When a single La impurity atom in glassy SiO<sub>2</sub> with 1 OH group to 6 Si (q = +1, mean over supercells) is calculated with r²SCAN (remark: the glass is a bond-switching model), the atoms-in-molecules charge of La in the pre-migration state is 2.24 e, the N↑ − N↓ in the initial state of migration is 0 μB, the nearest-neighbor distance of La in the initial state of migration is 2.15 Å and the strain energy of the amorphous host at the initial state of the hop is 7.69 eV. When F on O's site in a stack of orthorhombic Hf0.5Zr0.5O2 between W(001) electrodes with 6.0 more O per nm² (interface 2, 1.9 Å from the electrode's outermost plane, site bonded to 1 Hf and 2 W, 7.5×10¹³ /cm²) is calculated with HSE06 (remark: one site in one model; only its sign was checked against measurements), the shift in electron barrier height (positive if the EWF increases) is -0.06 eV.